{"compound": "O₂ as a molecular interstitial in an amorphous oxide with cation composition In:Ga = 1:2", "system": "at a site beside a void where it rests at charge 0 as a triplet O2 molecule, with O bonded to In at 2.61 Å, and O bonded to no metal, Fermi level at the conduction band minimum, against O2 gas", "method": "hybrid DFT (HSE06)", "remark": "a learned potential made the glass; not checked against measurements, and a related check on crystals missed; without dispersion; one site in one model", "formation energy at charge 0 [eV]": 0.99, "formation energy at charge -1 [eV]": 0.21, "formation energy at charge -2 [eV]": -0.38}
{"compound": "Ti vacancy in amorphous TiSi", "system": "mean over sites", "method": "RPBE on r2SCAN geometries", "remark": "not checked against measurements; a learned potential made the glass; sites were chosen for an easy hop of the host's atom", "vacancy formation energy with μ_Ti = E_bulk(Ti) [eV]": 2.14}